Calculated properties

- HfI$_6$O$_3$Th$_2$ [#8]: BEEF-vdW average volume per atom 29.4 Å³/atom